{"compound": "monoclinic HfO2", "space_group": "P21/c", "system": "Os on Hf's site, charge +3, spin 1/2, about C1 symmetry, nucleus: O with 1 Os at 1.84 Å and 2 Hf at 2.31 Å, 1.84 Å from the atom with the most spin", "method": "r2SCAN on HSE06 geometries", "¹⁷O quadrupole coupling constant [MHz]": -5.53, "spin-up minus spin-down electron count in the atom's Voronoi cell [electrons]": 0.092}
{"compound": "wurtzite-structured ZnO(101̄0) with no adsorbates", "system": "reaction Sn(NMe2)4 → Sn(NMe2)3* + NMe2* (dissociative adsorption), cell cross-section 1.34 nm² parallel to the surface", "method": "rev-vdW-DF2//r2SCAN+rVV10", "remark": "not checked against measurements", "reactant adsorption energy (negative if bound) [eV]": -3.04, "reaction energy at the most stable site found, from separated reactants to product [eV]": -3.42}
{"compound": "bare Au(111) substrate", "system": "ordered monolayer of the carboxylic acid C12H22O2 (R-COOH → RCOO* + ½ H2, R = undec-10-enyl), packing density 5.49 molecules/nm², 2 per supercell", "method": "BEEF-vdW on rev-vdW-DF2 geometries", "remark": "not checked against measurements; without the herringbone reconstruction", "average reaction energy per adsorbate (uncoated surface and gas as reference, negative = favourable) [eV]": 0.11, "work function of the surface without the monolayer [eV]": 5.37}
{"compound": "a-In–Ga–Zn–O with cation ratio In:Ga:Zn = 2:3:1", "system": "Ga atom (bonded to 4 O at 1.83 to 1.89 Å) (the higher in coupling of 2 such), defect-free quenched configuration #7", "method": "HSE06 on r2SCAN geometries", "remark": "such values missed their lab check; a learned potential made the glass", "⁷¹Ga quadrupolar coupling constant C_Q [MHz]": 21.5}